Computed values

CaMgNiGe2 (space group I-4m2), Zr incorporated on the Ca sublattice, sublattice concentration 1/5
functional: hybrid DFT (HSE06)
substitution energy E_sub: -0.11 eV